Calculated properties

Sr₂ZrSnO₆ (P4/mmm), under 6 GPa; PBE0@PBE; calculated band gap: 5.19 eV
TiHfCN (R3m); LDA; density of states within about 0.2 eV of the Fermi level: 0.311 states/eV per atom; mean Fermi velocity: 6.464 10⁵ m/s
Hf₃ZrSe₈, isolated sheet, +1.5% uniaxial strain along the shortest lattice vector; PBE; mean distance to the nearest neighbour: 2.688 Å; height between the outermost atoms: 3.135 Å; shortest distance from Se to its first shell of neighbours: 2.684 Å; longest distance from Se to its first shell of neighbours: 2.712 Å; transverse strain in the plane: -0.298 %
Al₂PAs (P3m1); HSE06; calculated smallest direct gap: 2.986 eV